Within PBEsol on rescaled r²SCAN geometries, cleavage along a (110) plane decorated with H interstitials in cubic Mo (space group Im3̄m, No. 229) (3.56 H per nm² or 1 per 4 primitive cells of the plane, neutral cell, cut between atomic planes 2.23 Å apart) (remark: not checked against measurements) is found to have a W_sep(with H) − W_sep(pure) per H atom for rigid cleavage of -1.06 eV, a maximum traction under rigid separation (estimated at the r2SCAN peak-traction opening) of 37.4 GPa and a relative change in cohesive strength vs. the pure crystal (estimated at the r2SCAN peak-stress separation) of -7.5 %.